First-principles data

| Crystal | Symmetry | Case | experiment | Functional | Result |
|---|---|---|---|---|---|
| tetragonal Fe<sub>14</sub>CoNi | I4/mmm | biaxial ε<sub>∥</sub> = -1%, (001) plane | - | MEAM (force field) | atomic volume 11.6 Å³ per atom |
| trigonal BaIrAlO<sub>6</sub> | P-31m | - | - | N12 | atomic volume 14.1 Å³ per atom |
| tetragonal CaAl<sub>2</sub>Te<sub>4</sub> | P-42m | - | - | LDA | lowest optical-branch frequency at the BZ center (negative for an imaginary mode) 45.28 cm⁻¹; one-third of the trace of the high-frequency dielectric tensor 6.402; isotropically averaged refractive index n(λ → ∞) 2.530 |
| orthorhombic LaIrSn<sub>2</sub> | Cmcm | keeping the LaIrGa<sub>2</sub> lattice | - | PBEsol | DOS within ~0.2 eV of E<sub>F</sub> 0.411 states/eV per atom |
| WHfS2Te2 | P-3m1 | at 3 GPa | - | mBEEF | computed electronic band gap 0.00 eV |
| dry ice (carbon dioxide) | - | under 3 GPa | - | DD-RSH-CAM | computed lowest direct bandgap 12.45 eV |
| SrCaIr2Al6 | Amm2 | - | - | HSE06 | ΔH<sub>f</sub> -0.56 eV per atom |
| tetragonal zinc phosphide | - | under 5 GPa | Zn3P2 (P42/nmc) at ambient pressure: band gap = 1.5 eV (300 K, direct) | HSE06 | computed electronic band gap 1.20 eV |